Computed values

Task: estimate the PBEsol ΔSCF on HSE06 geometries result for a Si atom (bonded to 3 O at 1.64 Å and 1 Si at 2.50 Å; 1.3 Å from the defect's centre; 1.9 Å into the amorphous SiO2 from the interface) at an O vacancy (charge 0; 2.9 Å into the amorphous SiO2 from the interface) in a stack of bilayer of a-Al2O3 on top of a-SiO2 (remark: atoms' shifts narrowly missed their lab check; one small model of the interface; the frozen core made Si's shifts 12% too large in test molecules).
Answer: core-level Si 2p binding-energy shift (relative to the same atom without the defect) -0.27 eV, initial-state part of the Si 2p shift (relative to the same atom without the defect) 0.25 eV and final-state (screening) part of the Si 2p shift (relative to the same atom without the defect) -0.52 eV

Q: What does ωB97M-V/SMD//B3LYP-D4 give for H3PO4-induced splitting of Si(OSiH3)2(OCH3)-OSiH3 (SiO2 model cluster) at its Si–O bond under aqueous conditions (plus 3 explicit H2O, etchant conc. 1 M, proceeding associatively on a path other than the lowest found) (remark: this method missed its lab check)?
A: The Gibbs energy barrier at 25 °C (largest rise from the reactants or any minimum reached first) is 74.0 kJ/mol.

Task: estimate the r2SCAN+rVV10 result for Mo/Pt(111) (single adatom, 1.5% biaxial tensile strain) (remark: not checked against measurements; the slab's magnetism may be an artefact).
Answer: hopping diffusion barrier in the easiest direction 0.562 eV and barrier for exchange with a surface atom 0.884 eV

Task: estimate the r2SCAN meta-GGA result for an O atom (bonded to 2 In and 2 Zn; 3.81 Å from the defect) at interstitial H (charge +1; as a hydroxyl; nearest metals In at 2.4 Å, Zn at 2.6 Å, In at 2.6 Å, In at 2.9 Å and Ga at 3.0 Å) in In-Ga-Zn oxide (amorphous, 3:1:1 metal atomic ratio) (remark: such values missed their lab check; a learned potential made the glass).
Answer: quadrupole coupling C_Q of ¹⁷O 3.15 MHz and field-gradient asymmetry η 0.53

Task: estimate the rev-vdW-DF2 on r2SCAN+rVV10 geometries result for one NO molecule in bond-switch-generated a-SiO2 of normal density (remark: not checked against measurements; the glass is a bond-switching model; the search can miss sites where the gas takes an electron or reacts; in some cells one of the path's saddles is unconfirmed, so the barrier may be too low).
Answer: barrier to permeation (highest point of the easiest path through the glass, relative to the free gas, median over 5 cells) 0.53 eV and barrier to diffusion (highest point of the easiest path through the glass, relative to the lowest site, median over 5 cells) 0.79 eV

Q: What does r2SCAN+rVV10 give for the etch step *TaBr + *Br → TaBr2(g) (the Ta is an adatom, and takes Br from the terrace) on Ta(110) with 3.3×10¹⁴ Br/cm² on its terrace (1.23 nm² slab cell) (remark: not checked against measurements; the saddle may be that of another motion)?
A: The activation barrier is 0.58 eV and the reverse barrier (from the adsorbed products) is 0.18 eV.

Q: What does HSE06 hybrid DFT give for Li on Mg's site next to N on O's site in MgO [Fm-3m] (charge 0, spin 1, about C2v symmetry, nucleus: Mg with 5 O at 2.03 to 2.12 Å and 1 N at 2.19 Å, 2.19 Å from the atom with the most spin, mean of 4 alike) (remark: the isotropic part lacks core polarization)?
A: The isotropic ²⁵Mg hyperfine coupling a is 1.66 MHz and the axial ²⁵Mg hyperfine coupling b (A∥ = a + 2b) is -0.53 MHz.

Q: What does optB88-vdW//rev-vdW-DF2 give for adsorbed SiH3N(CH3)2 on the Si-terminated (111) surface of C54-phase TiSi2 at a CH3 precoverage of 8.8 nm⁻² (slab cell with a surface area of 1.36 nm²) (remark: may include a further rebuilding of the surface; a rough estimate, and no saddle)?
A: The energy to press the molecule through the layer, relative to the gas is 1.04 eV.

Q: What does HISS give for amorphous indium zinc oxide (5:1 In:Zn) with one O replaced by F (site: O, original bonds: O–In 2.04 Å, O–In 2.06 Å, O–In 2.08 Å) (remark: a learned potential made the glass; not checked against measurements; one site in one model; one of its charges may have a lower form; the ion has left its site, so it's more like an interstitial near a neutral vacancy; it settled at another place or with other bonds)?
A: The transition level below conduction band (+1/-1) is -0.73 eV.

Q: What does PBEsol with a finer k-mesh on r2SCAN+rVV10 geometries give for an orthorhombic (Pca2_1) ZrO2(001) ferroelectric capacitor with Zr(0001) electrodes at zero bias (t = 8 cation layers, hcp Zr strained to film, monodomain, abrupt interfaces, P = 0 for cubic fluorite) (remark: the same calculation in HSE06 missed its lab check; the electrode is strained by up to 6.2%; an electrode reconstructed)?
A: The electron barrier (interface that the polarization points away from) is 0.56 eV and the electron barrier (interface that the polarization points toward) is 0.42 eV.

Task: estimate the RPBE on r2SCAN geometries result for Al on Hf's site in amorphous Hf41Si11N48 (mean over sites) (remark: not checked against measurements; a learned potential made the glass; some hops differ from the host atom's; only 2 sites gave a value; sites were chosen for an easy hop of the host's atom).
Answer: binding energy to a neighbouring Hf vacancy (positive if they attract) -0.10 eV and activation energy of the vacancy hop relative to Hf's own (barrier difference less binding) -1.04 eV

Task: estimate the r2SCAN on PBEsol geometries result for amorphous Ru54Mo36N10 (melt-quenched) (remark: a learned potential made the glass).
Answer: density of states at the Fermi level 0.76 states/(eV atom)

Task: estimate the PBE0-D3(BJ) on r2SCAN+rVV10 geometries result for the reaction Nb-O + HF → Nb-F + H-O of one molecule with one Nb-O bond in amorphous Nb2O5 (lowest found in a search over such bonds) (remark: the same calculation in r2SCAN+rVV10 missed its lab check on reaction energies; a learned potential made the glass; the search is unsure in glasses with a metal; the attacked bond doesn't fully break).
Answer: reaction energy (from the free gas and the empty glass, negative if favourable) -1.54 eV

Task: estimate the harmonic transition-state theory on rev-vdW-DF2 result for the reaction Rh(CH2CHCHCH2)(Cp)* → Rh(Cp)* + CH2CHCHCH2* on Rh(111) precovered with 10.2 O per nm² (slab cell with a surface area of 1.57 nm²) (remark: this method missed its lab check on clean surfaces' barriers; any barrier to entering the layer is left out; DFT didn't follow the whole path; may be too fast, as any rise to the separated fragments isn't counted).
Answer: log10 of the reaction probability per collision from the gas (300 °C, if the layer doesn't block it) -0.3

Task: estimate the LAK on r2SCAN geometries result for GaP (space group F-43m) doped with 3.9×10²⁰ cm⁻³ Cd occupying 1.56% of the Ga sublattice (periodic dopants in charge state q = 0, undoped lattice parameters from r2SCAN, w/o SOC) (remark: not checked against measurements).
Answer: shift on doping of the lowest level into which the valence band edge splits -0.345 eV, spectral weight of the lowest level into which the valence band edge splits 13 %, shift on doping of the second-lowest level into which the valence band edge splits 0.097 eV and spectral weight of the second-lowest level into which the valence band edge splits 86 %

Task: estimate the r2SCAN molecular dynamics result for the recoil ejection of HfCl from the surface of reconstructed bare m-HfO2 (001), with O swapped for 2 Cl at 2.8 nm⁻² (outward-normal kick to the whole HfCl group incl. shared ligands, 4 Hf-O, 1 Hf-Cl and 1 Cl-Hf bonds to the surface, Hf 3.39 Å below the highest atom, 1.06 nm² cell, 0 K, one trajectory, 17.78 eV recoil, departing fragment = kicked atoms plus ligands that stayed on them, minus any that broke away) (remark: may be off, as the trajectory didn't conserve energy well).
Answer: force pulling the departing fragment back (at 141.91 fs) 0.34 eV/Å, force pulling the departing fragment back (at 174.72 fs) -0.17 eV/Å, force pulling the departing fragment back (at 204.72 fs) 0.04 eV/Å, force pulling the departing fragment back (at 237.72 fs) -0.77 eV/Å, force pulling the departing fragment back (at 267.72 fs) 1.65 eV/Å and force pulling the departing fragment back (at 305.36 fs) 0.28 eV/Å

Q: What does r2SCAN+rVV10 with HSE06 band edges give for K(Hf) in 1T-HfS2?
A: The highest stable charge is 1 e.

Task: estimate the HSE06 on r2SCAN geometries result for InAlP2 (P-4m2) with Cd on 12.5% of the In sites (1.4×10²¹ cm⁻³) (ordered alloy, periodic array of neutral dopants, at the undoped r2SCAN lattice, no spin-orbit coupling) (remark: not checked against measurements).
Answer: shift of the valence band edge on doping (aligned at the host's cores) 0.172 eV, spectral weight kept by the valence band edge 93 %, share of the valence band edge on Cd 4.9 %, shift of the conduction band edge on doping (aligned at the host's cores) 0.097 eV, spectral weight kept by the conduction band edge 99 % and share of the conduction band edge on Cd 3.2 %

Task: estimate the LAK on r2SCAN geometries result for an O atom (bonded to 1 In and 3 Zn; 2.67 Å from the defect) at an O vacancy (charge 0; the missing O was bonded to 2 In and 2 Zn; nearest metals Zn at 1.7 Å, In at 2.1 Å, In at 2.1 Å, Zn at 2.7 Å and Zn at 3.3 Å) in amorphous In-Zn oxide (In:Zn = 1:2) (remark: such values missed their lab check; a learned potential made the glass; it may ionize in a larger cell).
Answer: quadrupole coupling C_Q of ¹⁷O -1.86 MHz

Q: What does r2SCAN+rVV10 give for the removal of one surface atom as Si(g) on initially bare Si(100), with buckled dimers (p(2×2)), after adsorbing 3.4 N per nm² (1.18 nm² cell) (remark: not checked against measurements; a rebuilt layer, which a real surface needn't reach; an upper bound)?
A: The removal energy (at the easiest site found, with any ligands taken from the surface) is 5.65 eV.

Q: What does r2SCAN meta-GGA give for Y on B's site in cubic BAs [F-43m] (charge +2, Y relaxed off the site) (remark: rough, as its electronic state depends on the k-points; sensitive to a small gap between the defect's levels)?
A: The on-site force constant of Y (softest direction) is 7.0 eV/Å², the on-site force constant of Y (intermediate direction) is 20.7 eV/Å² and the on-site force constant of Y (stiffest direction) is 22.1 eV/Å².

Q: What does PBEsol on HSE06 geometries give for Cu on Zn's site next to Sn on Zn's site in wurtzite ZnO [P63mc] (charge +2, spin 1/2, about C1 symmetry, nucleus: Cu with 4 O at 1.89 to 2.30 Å, part of the defect and with the most spin) (remark: transition-metal guests' couplings missed their lab check; the orbital term is left out, and may be large)?
A: The axial ⁶³Cu hyperfine coupling b (A∥ = a + 2b) is -196 MHz.

Task: estimate the harmonic transition-state theory on r2SCAN+rVV10//rev-vdW-DF2 result for scission of Mo(C6H6)2* into Mo(C6H6)* and C6H6* on Si-terminated MoSi2 (112) in its tetragonal form, precovered with 19.4 Mo atoms per nm² (slab cell with a surface area of 1.65 nm²) (remark: the same calculation in rev-vdW-DF2 missed its lab check on clean surfaces' barriers; the barrier may be far too high, as the path may not begin at the reactant's lowest pose; the surface itself rearranges; only an estimate, as no saddle converged; may be too fast, as any rise to the separated fragments isn't counted).
Answer: log10 of the reaction probability per collision from the gas (300 °C) 0.0

Task: estimate the ωB97X-D3(BJ) result for the transition state for the protolysis reaction HfCl4 + (CH3)3CNH2 → Hf((CH3)3CNH)Cl3 + HCl in the gas phase (on the singlet surface).
Answer: magnitude of the imaginary frequency 33 cm-1 and total Hirshfeld charge on the first reactant's atoms -0.07 e

Task: estimate the HSE06 ΔSCF on r2SCAN+rVV10 geometries result for a C atom (bonded to 3 H and Ga, and to Al of the surface; C-Ga 2.10 Å, C-surface Al 2.08 Å) of intact adsorbed GaMe3 on AlN(0001) surface with three F atoms per four surface Al atoms (θ = 1.00 nm⁻²) (remark: not checked against measurements; the slab has an unscreened polarization field; at best metastable, as a reacted form is lower; a bond of the surface opens).
Answer: core-level C 1s binding-energy shift (relative to C bonded to 3 H and Ga in gaseous GaMe3) 0.25 eV

Q: What does r2SCAN+rVV10 give for SnSSe(S-Sn-Se)/SnSe2 on sliding AbC AbC → AbC BcA, SnSSe on top and its atoms listed from the bottom (stacking order: bottom → top, anions: uppercase, in-plane lattices: strained to match) (remark: not checked against measurements)?
A: The interlayer binding energy (in AbC AbC stacking) is 16.05 meV/Å², the sliding barrier (out of AbC AbC stacking) is 25.89 meV per unit cell, the sliding barrier per area (out of AbC AbC stacking) is 2.099 meV/Å², the sliding barrier (out of AbC BcA stacking) is 9.41 meV per unit cell and the peak interlayer shear stress (out of AbC AbC stacking) is 420 MPa.

Task: estimate the rev-vdW-DF2 result for an ordered monolayer of the sulfonic acid C6H6O3S (R-SO3H → RSO3* + H*, R = phenyl, H* on a surface anion) on clean rutile TiO2 (110) surface (remark: not checked against measurements; sensitive to the slab's thickness; a small difference, which magnifies errors; at one density or more, not every molecule is bonded to the surface; at one density or more, protons moved, so the layer isn't quite the equation's product).
Answer: reaction energy per added molecule (on going from 3.49 to 5.23 per nm², negative if favourable) -0.8 eV

Task: estimate the r2SCAN meta-GGA result for H-doped anatase TiO2 (I41/amd) with 1.56% of the O sites substituted (9.1×10²⁰ cm⁻³) (periodic dopants in charge state q = 0, undoped lattice parameters from r2SCAN, w/o SOC) (remark: the same calculation in HSE06 missed its lab check).
Answer: optical effective mass (undoped host with as many electrons in rigid bands) 0.878 m_e and unscreened plasma energy (undoped host with as many electrons in rigid bands) 1.20 eV

Task: estimate the r2SCAN meta-GGA result for a Be(Ga)-V(N) pair in wurtzite GaN [P6_3mc, no. 186] (charge 0, C3v symmetry, local vibrational mode: the 2nd highest of 3, 2-fold degenerate, in a phonon gap).
Answer: share of the mode's kinetic energy (on the defect's Be) 0.23, share of the mode's kinetic energy (on an N 1.71 Å from the defect's Be, the highest in share of 3 such) 0.18, share of the mode's kinetic energy (on an N 1.71 Å from the defect's Be, the 2nd highest in share of 3 such) 0.18 and share of the mode's kinetic energy (on an N 1.71 Å from the defect's Be, the 3rd highest in share of 3 such) 0.17

Task: estimate the r2SCAN meta-GGA result for InAs:Pb (F-43m, [Pb] = 1.1×10²¹ cm⁻³, 6.25% of the In sublattice) (periodically arranged neutral dopants, cell fixed to the undoped r2SCAN+rVV10 one) (remark: not checked against measurements).
Answer: mean linear lattice strain if the cell were freed 0.490 %, linear lattice strain per dopant density 4.41 Å³ and calculated change in the band gap from the dopants' lattice strain alone -0.081 eV

Q: What does CCSD(T)//ωB97X-D3(BJ) give for the gas-phase dissociation CuH(vtms) → CuH + SiMe3(vinyl) (vtms: vinyltrimethylsilane) (remark: not checked against measurements)?
A: The bond dissociation energy at 0 K is 1.41 eV.

Task: estimate the PBEsol on HSE06 geometries result for Se(O) in monoclinic ZrO2 [P2_1/c, no. 14] (charge +1, spin 1/2, on the O site with 3 Zr at a mean 2.09 Å, about C1 symmetry, nucleus: Zr with 6 O at 2.05 to 2.28 Å and 1 Se at 2.54 Å, 2.54 Å from the atom with the most spin) (remark: this charge is never the stable one).
Answer: quadrupole coupling eQVzz/h of ⁹¹Zr 32.0 MHz and net spin on the atom (in its Voronoi cell) 0.032 electrons